Simulation summary

Task: estimate the r2SCAN+rVV10 result for the reaction Se-Se + HF → Se-F + H-Se of one molecule with one Se-Se bond in non-crystalline As2Se3 (at one 2.35 Å bond picked for a low transition state, with the attacked Se bonded to 1 Se and 1 As, and the leaving Se to 1 Se and 1 As at an angle of 92° to the bond, before the molecule comes) (remark: a learned potential made the glass).
Answer: Bader effective charge of the Se being attacked -0.16 e and atoms-in-molecules (AIM) net charge of the leaving selenium -0.16 e